We ran transition-state theory on rev-vdW-DF2//r2SCAN+rVV10 on the reaction BuSH → C4H9S* + H* (by C-H scission; BuSH = butanethiol) on clean (110) surface of molybdenum (at a gas pressure of 10 Pa, in a 1.12 nm² simulation cell) (remark: this method missed its lab check on sticking probabilities; assumes that the H is carried off; with estimated vibrations) and found that its log10 of the net rate per site in s⁻¹ at 150 °C, ignoring competing reactions is 4.4, its log10 of the net rate per site in s⁻¹ at 250 °C, ignoring competing reactions is 4.4, its log10 of the net rate per site in s⁻¹ at 350 °C, ignoring competing reactions is 4.3 and its log10 of the net rate per site in s⁻¹ at 450 °C, ignoring competing reactions is 4.3.
We ran transition-state theory on r2SCAN+rVV10 on the reaction HfCl4 → HfCl3* + Cl* at a full inhibitor layer of butanethiol (bound by BuSH → C4H9S* + H*; 0.7 per nm²) on amorphous SiO₂ dried to 1.4 free OH per nm², with strained Si atoms exposed (at a gas pressure of 10 Pa, in a 1.45 nm² simulation cell) (remark: not checked against measurements; from a constrained structure, not a true saddle; one patch of a glass that a learned potential made; the product can fall back, so it assumes a further step that takes 1 s; the slab has a lower form; with estimated vibrations) and found that its log10 of the net rate per site in s⁻¹ at 150 °C, ignoring competing reactions is 0.5, its log10 of the net rate per site in s⁻¹ at 250 °C, ignoring competing reactions is -2.0 and its log10 of the net rate per site in s⁻¹ at 350 °C, ignoring competing reactions is -3.7.
When the reaction Hf(NMe2)4 → Hf(NMe2)3* + NMe2* (Hf(NMe2)4 = tetrakis(dimethylamido)hafnium) at a full inhibitor layer of 1-hexyne (bound by BuCCH → C6H9* + ½ H2; 6.3 per nm²), less one molecule per cell, on clean (0001) surface of ruthenium (at a gas pressure of 10 Pa, in a 1.57 nm² simulation cell) is calculated with transition-state theory on rev-vdW-DF2//r2SCAN+rVV10 (remark: not checked against measurements; from a constrained structure, not a true saddle; the final products' energy is unknown; with estimated vibrations), the log10 of the net rate per site in s⁻¹ at 150 °C, ignoring competing reactions is -74.1, the log10 of the net rate per site in s⁻¹ at 250 °C, ignoring competing reactions is -61.2 and the log10 of the net rate per site in s⁻¹ at 350 °C, ignoring competing reactions is -52.4.
We ran transition-state theory on r2SCAN+rVV10 on the reaction O-H* + HfCl4 → O-HfCl3* + HCl at a full inhibitor layer of CF3COOH (bound by CF3COOH + OH* → C2O2F3* + H2O; 4.2 per nm²), less one molecule per cell, on amorphous HfO2 with 6.7 OH per nm² (1.19 nm² cell, gas at 10 Pa) (remark: not checked against measurements; from a constrained structure, not a true saddle; one patch of a glass that a learned potential made; the products lie above the transition state; with estimated vibrations) and found that its log10 of the net rate per site in s⁻¹ at 150 °C, ignoring competing reactions is -2.1, its log10 of the net rate per site in s⁻¹ at 250 °C, ignoring competing reactions is -1.4 and its log10 of the net rate per site in s⁻¹ at 350 °C, ignoring competing reactions is -0.9.
When the reaction N-H* + Ru(EtCp)2 → N-Ru(EtCp)* + EtCpH (Ru(EtCp)2 = bis(ethylcyclopentadienyl)ruthenium) at a full inhibitor layer of acetic acid (bound by AcOH + NH2* → C2H3O2* + NH3; 4.3 per nm²), less one molecule per cell, on amorphous Si3N4 with 4.3 NH2 and 4.3 NH per nm² (1.16 nm² cell, gas at 10 Pa) is calculated with transition-state theory on ωB97M-V//r2SCAN+rVV10 (remark: not checked against measurements; a spectator ligand has slipped on or left its metal; an unconfirmed saddle; its edge-sharing tetrahedra may be unusually reactive; one patch of a glass that a learned potential made; the separated products may be too high; the slab has a lower form; with estimated vibrations), the log10 of the net rate per site in s⁻¹ at 150 °C, ignoring competing reactions is -30.5, the log10 of the net rate per site in s⁻¹ at 250 °C, ignoring competing reactions is -25.0 and the log10 of the net rate per site in s⁻¹ at 350 °C, ignoring competing reactions is -21.2.
When the reaction O-H* + SiMe3(NMe2) → O-SiMe3* + HNMe2 (SiMe3(NMe2) = (dimethylamino)trimethylsilane) on amorphous Si2N2O with 1.7 NH2, 3.4 OH and 3.4 NH per nm² (1.18 nm² cell, gas at 10 Pa) is calculated with transition-state theory on HSE06-D3(BJ)//r2SCAN+rVV10 (remark: r2SCAN+rVV10 missed its lab check on sticking probabilities; its edge-sharing tetrahedra may be unusually reactive; one patch of a glass that a learned potential made; the slab has a lower form), the log10 of the net rate per site in s⁻¹ at 150 °C, ignoring competing reactions is -0.5, the log10 of the net rate per site in s⁻¹ at 250 °C, ignoring competing reactions is -0.9, the log10 of the net rate per site in s⁻¹ at 350 °C, ignoring competing reactions is -1.2 and the log10 of the net rate per site in s⁻¹ at 450 °C, ignoring competing reactions is -1.4.
When the reaction C2H5O* → C2H4 + OH* at a full inhibitor layer of ethanol (bound by EtOH + OH* → C2H5O* + H2O; 5.6 per nm²) on Cu2O(100) with 5.6 bridging OH per nm² (a model of copper's native oxide) (1.43 nm² cell) is calculated with transition-state theory on rev-vdW-DF2//r2SCAN+rVV10 (remark: r2SCAN+rVV10 missed its lab check on layers' densities and losses), the log10 of the net rate per site in s⁻¹ at 150 °C, ignoring competing reactions is -13.7, the log10 of the net rate per site in s⁻¹ at 250 °C, ignoring competing reactions is -8.5, the log10 of the net rate per site in s⁻¹ at 350 °C, ignoring competing reactions is -5.0 and the log10 of the net rate per site in s⁻¹ at 450 °C, ignoring competing reactions is -2.4.
When the reaction SiH2I2 → SiHI2* + H* at a full inhibitor layer of butanethiol (bound by BuSH → C4H9S* + ½ H2; 6.1 per nm²) on clean (111) surface of copper (at a gas pressure of 10 Pa, in a 1.48 nm² simulation cell) is calculated with transition-state theory on r2SCAN+rVV10 (remark: not checked against measurements; a higher saddle may lie on the way; an unconfirmed saddle; assumes that the H is carried off; other bonds change too; the inhibitors move aside, over an unknown barrier; with estimated vibrations), the log10 of the net rate per site in s⁻¹ at 250 °C, ignoring competing reactions is -18.9, the log10 of the net rate per site in s⁻¹ at 400 °C, ignoring competing reactions is -14.5 and the log10 of the net rate per site in s⁻¹ at 550 °C, ignoring competing reactions is -11.6.
When the reaction HfCp(NMe2)3 → C11H22HfN3* + H* (by C-H scission; HfCp(NMe2)3 = (cyclopentadienyl)tris(dimethylamido)hafnium) at a full inhibitor layer of diethyl sulfide (bound by Et2S → C2H5S* + C2H5*; 2.7 per nm²) on clean (110) surface of tungsten (at a gas pressure of 10 Pa, in a 1.48 nm² simulation cell) is calculated with transition-state theory on r2SCAN+rVV10 (remark: not checked against measurements; assumes that the H is carried off; the inhibitors move aside, over an unknown barrier; with estimated vibrations), the log10 of the net rate per site in s⁻¹ at 150 °C, ignoring competing reactions is -15.1, the log10 of the net rate per site in s⁻¹ at 250 °C, ignoring competing reactions is -13.6 and the log10 of the net rate per site in s⁻¹ at 350 °C, ignoring competing reactions is -12.5.
We ran transition-state theory on rev-vdW-DF2//r2SCAN+rVV10 on the reaction [C5H7O2]* + Mo(CO)6 → [C5H7O2]Mo(CO)5* + CO at a full inhibitor layer of acetylacetone (enol) (bound by Hacac + OH* → C5H7O2* + H2O; 3.6 per nm²), less one molecule per cell, on amorphous Al2O3 with 7.2 OH per nm² (1.11 nm² cell, gas at 10 Pa) (remark: not checked against measurements; one patch of a glass that a learned potential made; the slab has a lower form; with estimated vibrations) and found that its log10 of the net rate per site in s⁻¹ at 150 °C, ignoring competing reactions is -10.3, its log10 of the net rate per site in s⁻¹ at 250 °C, ignoring competing reactions is -8.2 and its log10 of the net rate per site in s⁻¹ at 350 °C, ignoring competing reactions is -6.8.
We ran transition-state theory on optB88-vdW//r2SCAN+rVV10 on the reaction [C4H9S]* + Ru(EtCp)2 → EtCp* + [C4H9S]Ru(EtCp) (Ru(EtCp)2 = bis(ethylcyclopentadienyl)ruthenium) at a full inhibitor layer of butanethiol (bound by BuSH + OH* → C4H9S* + H2O; 5.7 per nm²), less one molecule per cell, on Co native oxide surface model: wurtzite CoO(0001), 5.7 OH/nm², all bridging (at a gas pressure of 10 Pa, in a 1.40 nm² simulation cell) (remark: not checked against measurements; from a constrained structure, not a true saddle; its electronic state is in doubt; the final products' energy is unknown; this method nearly closes the oxide's gap; with estimated vibrations) and found that its log10 of the net rate per site in s⁻¹ at 150 °C, ignoring competing reactions is -66.4, its log10 of the net rate per site in s⁻¹ at 250 °C, ignoring competing reactions is -53.9 and its log10 of the net rate per site in s⁻¹ at 350 °C, ignoring competing reactions is -45.4.
When the reaction Ru(EtCp)2 → Ru(EtCp)* + EtCp* (Ru(EtCp)2 = bis(ethylcyclopentadienyl)ruthenium) on hydroxylated (1̄11) surface of monoclinic ZrO₂, with 4.5 bridging OH groups per nm² (at a gas pressure of 10 Pa, in a 1.33 nm² simulation cell) is calculated with transition-state theory on ωB97M-V//r2SCAN+rVV10 (remark: r2SCAN+rVV10 missed its lab check on sticking probabilities; the product can fall back, so it assumes a further step that takes 1 s; the saddle may be that of another motion; with estimated vibrations), the log10 of the net rate per site in s⁻¹ at 150 °C, ignoring competing reactions is -25.4, the log10 of the net rate per site in s⁻¹ at 250 °C, ignoring competing reactions is -23.4, the log10 of the net rate per site in s⁻¹ at 350 °C, ignoring competing reactions is -22.0 and the log10 of the net rate per site in s⁻¹ at 450 °C, ignoring competing reactions is -21.0.
When the reaction [C6H6N]* + MoCl5 → Cl* + [C6H6N]MoCl4 at a full inhibitor layer of aniline (bound by aniline + OH* → C6H6N* + H2O; 2.7 per nm²), less one molecule per cell, on amorphous MoO₃ surface bearing 4.1 OH groups per square nanometer, a model of the native oxide on Mo metal (at a gas pressure of 10 Pa, in a 1.46 nm² simulation cell) is calculated with transition-state theory on HSE06-D3(BJ)//r2SCAN+rVV10 (remark: not checked against measurements; a structure isn't fully relaxed; an inhibitor lifts off the surface, over an unknown barrier; from a constrained structure, not a true saddle; its electronic state is in doubt; one patch of a glass that a learned potential made; with estimated vibrations), the log10 of the net rate per site in s⁻¹ at 250 °C, ignoring competing reactions is 1.8, the log10 of the net rate per site in s⁻¹ at 400 °C, ignoring competing reactions is 4.0 and the log10 of the net rate per site in s⁻¹ at 550 °C, ignoring competing reactions is 3.9.
We ran transition-state theory on HSE06-D3(BJ)//r2SCAN+rVV10 on the reaction N-H* + Hf(MeCp)2Me2 → N-Hf(MeCp)2Me* + CH4 (with that N pulled off the surface in the product's settled form, so that the unit has no bond to the surface; Hf(MeCp)2Me2 = dimethylbis(methylcyclopentadienyl)hafnium) on AlN(0001) with three NH₂ and one NH₃ per four surface Al atoms (at a gas pressure of 10 Pa, in a 1.00 nm² simulation cell) (remark: r2SCAN+rVV10 missed its lab check on sticking probabilities; a product has no bond to the surface, and might desorb; the polar slab has an unscreened field; the saddle covers only part of the step) and found that its log10 of the net rate per site in s⁻¹ at 150 °C, ignoring competing reactions is -19.2, its log10 of the net rate per site in s⁻¹ at 250 °C, ignoring competing reactions is -15.9, its log10 of the net rate per site in s⁻¹ at 350 °C, ignoring competing reactions is -13.7 and its log10 of the net rate per site in s⁻¹ at 450 °C, ignoring competing reactions is -12.1.
When the reaction O-H* + Ru(tmm)(CO)3 → O-Ru(CO)3(tmm·H)* (Ru(tmm)(CO)3 = tricarbonyl(trimethylenemethane)ruthenium) at a full inhibitor layer of pyridine (bound by pyridine + H* → C5H6N*; 1.4 per nm²), less one molecule per cell, on non-crystalline TiO₂ with 4.1 surface OH groups per square nanometer (at a gas pressure of 10 Pa, in a 1.46 nm² simulation cell) is calculated with transition-state theory on ωB97M-V//r2SCAN+rVV10 (remark: not checked against measurements; one patch of a glass that a learned potential made; the product can fall back, so it assumes a further step that takes 1 s; with estimated vibrations), the log10 of the net rate per site in s⁻¹ at 150 °C, ignoring competing reactions is -6.8, the log10 of the net rate per site in s⁻¹ at 250 °C, ignoring competing reactions is -5.9 and the log10 of the net rate per site in s⁻¹ at 350 °C, ignoring competing reactions is -6.9.